orthorhombic BaNdGaO$_4$ (P2$_1$2$_1$2$_1$) | r²SCAN | effective mass of holes in the b direction 2.5 m0 | c-axis hole effective mass 3.9 m0 | m*$_h$,a 7.1 m0
monoclinic C$_{12}$H$_{12}$BrNO$_5$ (P2$_1$) | r2SCAN+rVV10 | m$_h$* (2° from a) 5.0 m0 | effective mass of holes in the b direction 8.2 m0
monoclinic Ba$_3$SrRu$_2$O$_9$ (C2/c) | r²SCAN | m$_h$* (26° from a) 7.4 m0 | m$_h$ at 26° to the (001) plane normal 9.6 m0 | effective mass of holes in the b direction 11 m0
monoclinic LiNpClF$_4$ (C2/m) | r²SCAN | m*$_h$,a 14 m0 | out-of-plane hole effective mass (⊥ ab) 29 m0 | effective mass of holes in the b direction 36 m0
tetragonal K$_5$AgO$_2$Te (P4/mmm) | r2SCAN+rVV10 | hole effective mass m$_h$* in the (001) plane 2.6 m0 | c-axis hole effective mass 6.6 m0
C15H13FN2O3 (P-1) | r2SCAN+rVV10 | hole mass 12° off the bc-plane normal 16 m0
yavapaiite-type BaGe(PO4)2 (C2/m) | r²SCAN | effective mass of holes in the b direction 1.3 m0 | m* of holes at 32° from the c-axis 2.2 m0 | hole mass 32° off the bc-plane normal 19 m0
CaAl2Te4 (P4/nbm) | r2SCAN+rVV10 | hole effective mass m$_h$* in the (001) plane 0.45 m0 | c-axis hole effective mass 1.0 m0
trigonal LiSnSbCl$_6$ (P312) | r2SCAN+rVV10 | hole effective mass m$_h$* in the (001) plane 1.0 m0 | c-axis hole effective mass 1.3 m0
monoclinic CaBiGaO$_5$ (C2/c) | r²SCAN | effective mass of holes in a direction inclined at 12° to [101] 2.0 m0 | effective mass of holes in a direction inclined at 6° to [10$\bar{1}$] 3.1 m0 | effective mass of holes in the b direction 5.3 m0
KSbO3 (R-3) | r²SCAN | hole effective mass m$_h$* in the (001) plane 7.2 m0 | c-axis hole effective mass 15 m0
C26H32N2 (P-1) | r2SCAN+rVV10 | m* of holes at 4° from the c-axis 4.3 m0 | effective mass of holes in a direction inclined at 4° to [1$\bar{1}$0] 10 m0
K2NaBiO4 (I-4) | r²SCAN | hole effective mass m$_h$* in the (001) plane 9.0 m0 | c-axis hole effective mass 6.0 m0
rhombohedral CsIClF (R3m) | r2SCAN+rVV10 | hole effective mass m$_h$* in the (001) plane 2.7 m0 | c-axis hole effective mass 1.4 m0
trigonal RbBiMnCl$_6$ (P$\bar{3}$1c) | r2SCAN+U+rVV10 | hole effective mass m$_h$* in the (001) plane 16 m0 | c-axis hole effective mass 35 m0
C11H12ClF3N2O2RuS (P-1) | r2SCAN+rVV10 | m$_h$* (7° from a) 7.2 m0 | hole effective mass at 13° from the normal to the ac plane 32 m0
Au1 Ca2 N1 (R3m, No. 160) | r²SCAN | hole effective mass m$_h$* in the (001) plane 3.0 m0 | c-axis hole effective mass 5.1 m0
monoclinic RhSBr (C2/m) | r2SCAN+rVV10 | m$_h$* (20° from a) 1.0 m0 | effective mass of holes in the b direction 1.8 m0 | m$_h$ at 20° to the (001) plane normal 2.5 m0
Ag3VS4 (Pmn21) | r²SCAN | effective mass of holes in the b direction 0.71 m0 | m*$_h$,a 0.75 m0 | c-axis hole effective mass 1.4 m0
tungsten bronze K$_2$LaTa$_5$O$_{15}$ | r²SCAN | hole effective mass m$_h$* in the (001) plane 12 m0 | c-axis hole effective mass 1.4 m0
monoclinic ordered KTe$_{0.5}$Se$_{1.5}$ (P2$_1$/c) | r2SCAN+rVV10 | m* of holes at 10° from the c-axis 6.1 m0 | hole mass 10° off the bc-plane normal 7.0 m0 | effective mass of holes in the b direction 7.2 m0
trigonal NiGa$_2$Se$_4$ (P$\bar{3}$m1) | r2SCAN+rVV10 | hole effective mass m$_h$* in the (001) plane 2.8 m0 | c-axis hole effective mass 10 m0
trigonal K$_2$Mg$_2$Ge$_2$O$_7$ (P$\bar{3}$1m) | r²SCAN | hole effective mass m$_h$* in the (001) plane 3.0 m0 | c-axis hole effective mass 4.9 m0
triclinic RbUI$_2$Br$_8$ (P$\bar{1}$) | r2SCAN+rVV10 | m$_h$* (12° from a) 5.0 m0 | hole effective mass at 21° from the normal to the ac plane 8.0 m0 | m$_h$ at 10° to the (001) plane normal 31 m0
triclinic BaHgP$_2$O$_7$ (P$\bar{1}$) | r²SCAN | hole mass 3° off the bc-plane normal 0.93 m0 | effective mass of holes in a direction inclined at 3° to [011] 13 m0
monoclinic K$_3$H$_2$I$_3$ (C2/m) | r2SCAN+rVV10 | hole mass 6° off the bc-plane normal 1.7 m0 | effective mass of holes in the b direction 2.5 m0 | m* of holes at 6° from the c-axis 4.8 m0
tetragonal vanadium(II) fluoride (P4$_2$/mnm) | r2SCAN+U | hole effective mass m$_h$* in the (001) plane 4.8 m0 | c-axis hole effective mass 11 m0
trigonal CsRb$_2$Cl$_3$ (P$\bar{3}$m1) | r2SCAN+rVV10 | hole effective mass m$_h$* in the (001) plane 4.4 m0 | c-axis hole effective mass 4.8 m0
monoclinic lanthanum zinc titanate (P2$_1$/c) | r²SCAN | effective mass of holes in the b direction 1.1 m0 | m$_h$* (6° from a) 1.4 m0 | m$_h$ at 6° to the (001) plane normal 2.2 m0
orthorhombic Ca$_2$PtO$_4$ (Imma) | r²SCAN | effective mass of holes in the b direction 1.4 m0 | c-axis hole effective mass 1.9 m0 | m*$_h$,a 2.4 m0
orthorhombic Gd(SeO$_3$)Cl (Pnma) | r²SCAN | m*$_h$,a 3.0 m0 | c-axis hole effective mass 6.3 m0 | effective mass of holes in the b direction 8.8 m0
monoclinic Na$_2$Yb(CO$_3$)$_2$F (C2/c) | r²SCAN | effective mass of holes in the b direction 34 m0